Calculated properties

Compound; Space group; Case; Theory; Remark; Result
polar orthorhombic (Pca21) HfO2; -; (011) film at +2% biaxial strain, uniform polarization reversal through the tetragonal structure; r2SCAN+rVV10; the tetragonal structure is distorted; "mean travel of the anions relative to the cations 0.533 Å; effective charge of an anion over its travel -1.91 e"
CaSi; Cmcm; interstitial N; LAK + defect scattering theory; not checked against measurements; residual resistivity in the dilute limit (averaged over directions) 47.6 μΩ cm per at.%
monoclinic (P21/c) Hf0.5Zr0.5O2 with La on 3.12% of the cation sites, Gd on 3.12% of the cation sites and compensating vacancies on 1.56% of the O sites; -; stress-free, one quasi-random Hf15Zr15LaGdO63 cell; HSE06; not checked against measurements; "shortest edge of the pseudocubic cell 5.164 Å; middle edge of the pseudocubic cell 5.214 Å; longest edge of the pseudocubic cell 5.337 Å"
Si-I; -; Pt_Si-Fᵢ associate, charge 0, spin 1/2, about Cs symmetry, nucleus: Si with 4 Si at 2.33 to 2.36 Å, 3.86 Å from the atom with the most spin, mean of 2 alike; r2SCAN on HSE06 geometries; sensitive to the k-mesh; net spin on the atom (in its Voronoi cell) 0.024 electrons
the aqueous cleavage of the Si-Si bond of SiH2F-SiH3 (a cluster model of silicon) by water; -; 3 further explicit waters, in pure water, associative path; LC-ωPBE-D3(BJ)/SMD//B3LYP-D4; "this method missed its lab check; in ωB97M-V/SMD it lies below a neighboring minimum, so is no barrier from that side"; Gibbs energy of the first transition state relative to the separated reactants (Si-O forms and 2 H transfers, 25 °C) 57.6 kJ/mol
low-density non-crystalline InGaZnO₄ (mass density 5.24 g/cm³); -; "O atom (bonded to 2 In, 1 Ga and 1 Zn; 3.39 Å from the defect) at interstitial H (charge -1; as a hydroxyl; nearest metals Zn at 2.7 Å, In at 2.7 Å, Ga at 3.0 Å, Ga at 3.1 Å and In at 3.2 Å)"; HSE06 on r2SCAN geometries; "such values missed their lab check; a learned potential made the glass; metals trap two of the electrons, and in HSE06 such forms are almost never as stable as charge +1; includes a lasting rearrangement of the glass"; quadrupole coupling C_Q of ¹⁷O -2.15 MHz
amorphous 1:2:1 indium-gallium-zinc oxide; -; "O atom (bonded to 2 In and 2 Zn; 3.88 Å from the defect) at interstitial H (charge -1; as a hydroxyl; nearest metals Ga at 2.3 Å, In at 2.5 Å, Ga at 2.6 Å, In at 2.8 Å and Ga at 2.9 Å)"; LAK on r2SCAN geometries; "such values missed their lab check; a learned potential made the glass; it may ionize in a larger cell; metals trap two of the electrons, and in HSE06 such forms are almost never as stable as charge +1; includes a lasting rearrangement of the glass"; quadrupole coupling C_Q of ¹⁷O 1.66 MHz
gas-phase bond fission of AsOCl₂ yielding AsOCl + Cl; -; -; ωB97M-V//ωB97X-D3(BJ); not checked against measurements; bond dissociation energy at 0 K 1.25 eV
NH₂/NH-terminated β-Si₃N₄(0001) (6.0 NH₂ nm⁻², 6.0 NH nm⁻²); -; "band of the antisymmetric deformation of CH3 bonded to C (mixed with the umbrella of CH3 bonded to O; antisymmetric deformation of CH3 bonded to O; 5 modes per cell) at the reacting site after the step N-H* + Hf(MeCp)2Me(OMe) → N-Hf(MeCp)2(OMe)* + CH4, 1.5 nm² surface cell"; PBEsol; "not checked against measurements; the product may have lower forms; rough, from few k-points"; infrared intensity (per cell, summed over both in-plane directions) 35 km/mol
CoSi₂; Fm3̄m; Siᵢ; r2SCAN; "not checked against measurements; its lowest form is Si on Co's site plus Co interstitial"; "effective formation energy (stoichiometric crystal at 300 °C) 1.45 eV; binding energy (positive if they attract) (Si on Co's site and Co interstitial) -0.26 eV"
gaseous GaH2(OtBu); -; name: (tert-butoxo)dihydridogallium; B2GP-PLYP-D3(BJ)//ωB97X-D3(BJ); not checked against measurements; "vertical ionization energy 9.92 eV; adiabatic ionization energy 9.07 eV; adiabatic electron affinity 0.17 eV; anion vertical detachment energy 1.08 eV"
a-SiO₂ with an OH site density of 4.1 sites/nm²; -; reaction O-H* + SiHCl3 → O-SiHCl2* + HCl, A = 1.45 nm², P = 10 Pa; transition-state theory on rev-vdW-DF2//r2SCAN+rVV10; "not checked against measurements; one patch of a glass that a learned potential made; the reference surface relaxed to a lower form; the slab has a lower form"; "Arrhenius activation energy of desorption of the gaseous product (250 °C) 0.28 eV; log10 of the rate constant of desorption of the gaseous product in s⁻¹ (250 °C) 12.7"